Computed values

1. the second transition state in the aqueous cleavage of the Ga-O bond of Ga(OH)2(H2O)-OGa(OH)2(H2O) (a cluster model of Ga2O3) by HF, 3 further explicit waters, etchant at 1 mol/L, a path on which the metal first binds the new group; at this point: Ga-O breaks and H transfer: ωB97M-V/SMD//B3LYP-D4 Ga-O WBO (bond to leaving group) 0.09, charge of the central Ga in Knizia's intrinsic atomic orbital scheme 1.39 e, charge of the departing O atom in the intrinsic atomic orbital basis -0.89 e
2. the third transition state in the aqueous cleavage of the Ga-O bond of Ga(OH)2(H2O)-OSi(OH)3 (a cluster model of a silicate of Ga) by H3PO4, 3 further explicit waters, etchant at 1 mol/L, a path on which the metal first binds the new group; at this point: H transfer: ωB97M-V/SMD//B3LYP-D4 Ga-O WBO (bond to leaving group) 0.41, charge of the central Ga in Knizia's intrinsic atomic orbital scheme 1.30 e, charge of the departing O atom in the intrinsic atomic orbital basis -0.92 e
3. INT1 for aqueous H₂O₂-mediated Ga–O cleavage in Ga(OH)F(H₂O)–OGa(OH)₂(H₂O) (Ga₂O₃ cluster model), with the O–O bond of H₂O₂ unbroken, 3 further explicit waters, etchant at 1 mol/L, a path on which the metal first binds the new group; at this point: with the bond whole and a new group other than water on the metal: ωB97M-V/SMD//B3LYP-D4 Ga-O WBO (bond to leaving group) 0.43, charge of the central Ga in Knizia's intrinsic atomic orbital scheme 1.32 e, charge of the departing O atom in the intrinsic atomic orbital basis -0.82 e